{"compound": "Y3Pt2Zn3", "space_group": "P-62m", "method": "r2SCAN", "width of hyperbolic range [eV]": 0.00, "mean interband ε2 from 800 to 2500 nm": 49}
{"compound": "CaNiPN", "space_group": "P4/nmm", "method": "r2SCAN", "width of hyperbolic range [eV]": 0.31, "mean interband ε2 from 800 to 2500 nm": 5.9}